Computed values

Ta(CH₃)Cl₄(ads) → TaCl₄(ads) + CH₃(ads) on Al₃Ta(110) with Al termination by rev-vdW-DF2 -> transition-state Ta–C bond length for the bond being broken 3.00 Å, modulus of the imaginary harmonic frequency of the transition structure on a rigid slab 111 cm^-1, total net Bader charge of the adsorbed species in the TS geometry -2.23 e, ΔZPE‡ (forward) 0.00 eV